Simulation summary

formula; space group; functional; electronic DOS in a window of about ±0.4 eV centered on the Fermi energy [states/eV per atom]; degree of spin polarisation around EF [%]; maximum local spin moment [μB]; experiment
orthorhombic MnAs (manganese monoarsenide); Pnma; LDA; 0.674; -39.77; 1.583; MnAs (NiAs type, P63/mmc): ordered moment = 3.4 μB (for Mn)